Compound, Space group, System, Functional, Remark, Result
Σ77 (8-23)[11-2] symmetric tilt grain boundary in CsCl-type RuAl, -, -, r²SCAN, not checked against measurements, W_sep (work of separation) 3.65 J m⁻²
"amorphous mixed oxide of indium, gallium and zinc in the atomic proportions 4:1:1", -, "In atom (bonded to 6 O; 3.13 Å from the defect) at an O vacancy holding two H (charge 0; as two H on metals; the missing O was bonded to 3 In and 1 Ga; nearest metals In at 2.2 Å, In at 2.2 Å, In at 2.2 Å, Ga at 2.3 Å and In at 3.1 Å)", r²SCAN, "such values missed their lab check, which had only other elements; a learned potential made the glass", ¹¹⁵In quadrupolar coupling constant C_Q 125 MHz; asymmetry parameter of the nuclear quadrupole interaction 0.36
an extra Mg atom in organosilicate glass (SiCOH) with one methyl group to three Si, -, "charge +1, Fermi level at mid-gap, mean over cells' lowest sites", HSE06 on r2SCAN geometries, not checked against measurements; the glass is a bond-switching model, solution energy relative to a free Mg atom -0.76 eV
"amorphous WO3 with an OH density of 4.1 nm⁻², as a model of native W oxide", -, "reaction O-[C3H9Si]* + MoO2Cl2 → O-MoOCl2(O[C3H9Si])* at a full inhibitor layer of (dimethylamino)trimethylsilane (bound by SiMe3(NMe2) + H* → SiC3H9* + C2H7N; 2.7 per nm²), 1.46 nm² cell", ωB97M-V//r2SCAN+rVV10, not checked against measurements; one patch of a glass that a learned potential made, "TS energy relative to separated reactants 1.57 eV; Ea from the adsorbed state 2.02 eV; reaction energy with the products still adsorbed, referenced to the separated reactants 0.03 eV"
gallium(III) phosphide (GaP), -, "Sb replacing Ga (Sb_Ga), neutral, 1e20 defects/cm³", r2SCAN + T-matrix and Boltzmann transport, this method missed its lab check; its structure depends on the supercell's size, drop in κ_lat at T = 300 K 78 %; thermal resistivity increment ΔW (300 K) 33 m K/kW
OH-terminated α-cristobalite SiO2(101) with 4.9 single Si-OH groups per nm², -, "cell's unreacted O-H bonds (4, held in place) around the step Mo(CO)6 → Mo(CO)5* + CO, 1.6 nm² cell", PBEsol Born charges, "not checked against measurements; rough, from few k-points", "ΣI_IR of their stretches (before the step, E ∥ surface normal) 24 km/mol"
"Ca adatom on free-standing 1L 1H-WS2 with a V_W + 3V_S defect complex of adjacent sites, cut from the upper face", -, where it lands from below, r2SCAN+rVV10, this method missed its lab check, "z − z_mid, with z_mid the mid-plane of the sheet -2.51 Å"
β-silicon nitride, P63/m, "interstitial H atom (H_i), charge -1, no free-carrier scattering, 1e20 defects/cm³", HSE06 (partly with r2SCAN force constants) + T-matrix and Boltzmann transport, the same calculation in r2SCAN missed its lab check on dopants that give free carriers; the defect's scattering is probably a little low; this method makes the pure crystal's conductivity far too high, mean phonon relaxation rate due to defect scattering at 2 THz 0.30 ns⁻¹; mean phonon relaxation rate due to defect scattering at 3 THz 2.9 ns⁻¹; mean phonon relaxation rate due to defect scattering at 4 THz 4.6 ns⁻¹; mean phonon relaxation rate due to defect scattering at 6 THz 34 ns⁻¹; mean phonon relaxation rate due to defect scattering at 8 THz 66 ns⁻¹; mean phonon relaxation rate due to defect scattering at 12 THz 80 ns⁻¹
the gas-phase dissociative electron attachment e⁻ + BBrI2 → BI2⁻ + Br, -, -, PBE0-D3(BJ)//ωB97X-D3(BJ), not checked against measurements, thermodynamic threshold (T = 0 K) 2.41 eV
Ru(0001) (clean surface), -, "reaction Hf(NMe2)4 → C8H23HfN4* + H* (by C-H scission; Hf(NMe2)4 = tetrakis(dimethylamido)hafnium) at a full inhibitor layer of (dimethylamino)trimethylsilane (bound by SiMe3(NMe2) → SiC5H14N* + ½ H2; 1.9 per nm²), 1.57 nm² cell, gas at 10 Pa", transition-state theory on rev-vdW-DF2//r2SCAN+rVV10, "not checked against measurements; assumes that the H is carried off; the inhibitors move aside, over an unknown barrier; with estimated vibrations", "log10 of the site-normalised net rate (s⁻¹) at 150 °C, parallel reactions not considered -11.6; log10 of the site-normalised net rate (s⁻¹) at 250 °C, parallel reactions not considered -10.7; log10 of the site-normalised net rate (s⁻¹) at 350 °C, parallel reactions not considered -10.0"
gas-phase protolysis Ir(acac)(cod) + HCl → Ir(cod)Cl + Hacac, -, "Hacac: acetylacetone (enol), acac: acetylacetonate, cod: 1,5-cyclooctadiene", ωB97M-V//ωB97X-D3(BJ), this method missed its lab check on transition metals' reaction enthalpies, enthalpy change from reactants to products at 298 K 69.7 kJ/mol; Gibbs free energy of reaction at 100 °C and 1 bar 47.3 kJ/mol; Gibbs free energy of reaction at 200 °C and 1 bar 41.1 kJ/mol; Gibbs free energy of reaction at 300 °C and 1 bar 35.0 kJ/mol; Gibbs free energy of reaction at 400 °C and 1 bar 29.1 kJ/mol
non-crystalline In-Zn oxide of metal composition In:Zn = 1:3, -, "O atom (bonded to 2 In and 2 Zn; 3.07 Å from the defect) at interstitial H (charge -1; as a hydroxyl; nearest metals Zn at 2.6 Å, In at 2.7 Å, In at 2.8 Å, Zn at 2.9 Å and Zn at 2.9 Å)", LAK on r2SCAN geometries, "such values missed their lab check; a learned potential made the glass; it may ionize in a larger cell; metals trap two of the electrons, and in HSE06 such forms are almost never as stable as charge +1; the sign means little, as η is near 1", ¹⁷O NMR quadrupolar coupling parameter C_Q 1.87 MHz
electron-impact polar dissociation of BI gas to I⁻ + B⁺, -, -, CCSD(T)//ωB97X-D3(BJ), not checked against measurements, thermodynamic threshold (T = 0 K) 8.65 eV
NH2NH(a) → NHNH(a) + H(a) on the Ir(211) facet, -, -, rev-vdW-DF2, this method missed its lab check, "ETS − EIS, with the adsorbed reactant as initial state 0.73 eV"
"loss of one Cl atom from adsorbed Al(CH3)2Cl to the Al/Co-terminated CoAl(110) surface, leaving Al(CH3)2* and Cl*", -, -, r2SCAN+rVV10//rev-vdW-DF2, the same calculation in rev-vdW-DF2 missed its lab check; it probably has a faster way to split; no saddle was found on the path; the slab's lower magnetic state isn't used, "energy barrier of the proposed pathway from the adsorbed reactant 0.00 eV; maximum energy along the proposed reaction path, relative to the gas-phase reactant -1.72 eV"
"vacancy-compensated Mg-doped Pca2₁ HfO2, Mg on 3.12% of cation sites and vacancies on 1.56% of O sites", -, "(111) film at 0% biaxial strain, one quasi-random Hf31MgO63 cell, uniform polarization reversal with oxygen crossing the cation planes, through Pbcm", PBEsol, not checked against measurements, "ferroelectric switching barrier 162.6 meV per formula unit; ΔE between final and initial polarization states, E_final − E_initial, with dopants kept on their original sites 0.0 meV per formula unit; half the switched polarization along c 66.6 μC/cm²"
bare W(110), -, "one impact of a neutral 35 eV Ar atom, incident along the normal, on a line that passes 0.87 Å from W at the top and 0.84 Å from W 2.1 Å below the top, slab at 0 K, at the moment of the greatest force on the projectile", r2SCAN molecular dynamics, "one trajectory, not a mean", "force acting on the projectile 75.0 eV/Å; d(projectile–nearest W) 1.52 Å; depth z of the projectile (z = 0 at the topmost host atom, z > 0 below) -1.12 Å; instantaneous projectile kinetic energy 10.61 eV"
SiO2 on Si(001), -, "Si dangling bond (backed by three Si, a model of the Pb1 centre) near the interface, 0.6 Å into the Si from interface 2, total charge 0, reaction: Si• + H2 → Si-H + H", r2SCAN + transition-state theory with a kT/h prefactor, one path at one site in one model; the same calculation in HSE06 missed its lab check, "common logarithm of the forward rate coefficient in s⁻¹, with zero-point correction, at 125 °C 1.6; common logarithm of the forward rate coefficient in s⁻¹, with zero-point correction, at 400 °C 6.4"
product complex of the gas-phase protolysis CoCp2 + HI → CoCpI + CpH, -, doublet, r2SCAN-D4//ωB97X-D3(BJ), not checked against measurements, "H(298 K) − ΣH(free reactants, 298 K) -55.3 kJ/mol"
bare Mo(110) versus bare amorphous HfO2, -, "initial uptake of MoO2Cl2 after the inhibitor (dimethylamino)trimethylsilane (100 Pa; a full layer wherever it stays), precursor at 10 Pa", transition-state theory on rev-vdW-DF2//r2SCAN+rVV10 (no better than guessing on published processes), "this method missed its lab check on sticking probabilities; first steps on ideal surfaces, not a film's selectivity; one patch of a glass that a learned potential made; the limits are for a further step that takes 1 s or no time; this approach missed its lab check on selectivity; uptake on Mo(110) may be too high; uptake on bare HfO2 is rough", lower limit of log10 of the uptake rate on Mo(110) over that on bare HfO2 (250 °C) 0.0; lower limit of log10 of the uptake rate on Mo(110) over that on bare HfO2 (400 °C) 0.0; lower limit of log10 of the uptake rate on Mo(110) over that on bare HfO2 (550 °C) 0.0; upper limit of log10 of the uptake rate on Mo(110) over that on bare HfO2 (250 °C) 7.6; upper limit of log10 of the uptake rate on Mo(110) over that on bare HfO2 (400 °C) 9.7; upper limit of log10 of the uptake rate on Mo(110) over that on bare HfO2 (550 °C) 3.3
"freestanding (001)-oriented ZrO2 thin film 6 cation layers thick, cut from the ferroelectric orthorhombic Pca2_1 phase", -, "polar axis c, in-plane lattice relaxed, with areas as cut, bare, faces named by its polarization as cut", r2SCAN+rVV10, not checked against measurements, E(parent bulk) − E(monoclinic P21/c bulk) 34.8 meV per cation
2×1 reconstruction of the clean Si(001) surface, -, "reaction AsH3(g) → AsH2* + H* (dissociative adsorption; AsH2 goes to the Si atom and H to the P atom) at the two atoms of one dimer (bare Si and bare P), 2.36 nm² cell", transition-state theory on HSE06-D3(BJ)//r2SCAN+rVV10, r2SCAN+rVV10 missed its lab check on barriers; its electronic state is in doubt; the adsorbed state is at another site, "log k (base 10, s⁻¹) referenced to the adsorbed state, T = 400 °C 5.5; log k (base 10, s⁻¹) referenced to the adsorbed state, T = 600 °C 7.2; log k (base 10, s⁻¹) referenced to the adsorbed state, T = 800 °C 8.3; log k (base 10, s⁻¹) referenced to the adsorbed state, T = 1000 °C 9.1"
W segregated at the Σ3 (111)[1-10] symmetric tilt grain boundary in fcc Cu, -, one solute atom per 0.66 nm², r²SCAN, only its sign was checked against measurements, "Rice-Wang embrittlement energy per solute atom, signed negative for embrittlers and positive for cohesion enhancers, solute at its lowest-energy site on either fracture surface 0.05 eV; W_sep(segregated) − W_sep(clean), solute at the lowest-energy site on either fracture surface 0.01 J m⁻²"
monoclinic gallium(III) oxide, -, "Cu replacing Ga (Cu_Ga), charge 0, spin 1, on the Ga site with 6 O at a mean 2.00 Å, about Cs symmetry, nucleus: O with 2 Ga at 1.84 to 1.94 Å and 1 Cu at 1.97 Å, 1.97 Å from the atom with the most spin, mean of 2 alike", r2SCAN on HSE06 geometries, -, nuclear quadrupole coupling constant of ¹⁷O 5.99 MHz; net spin within the atom's Voronoi cell 0.176 electrons